r2SCAN gives Mn₂Al₅ (space group P6₃/mmc, no. 194) a net magnetic moment μ of 0.0 μB per atom.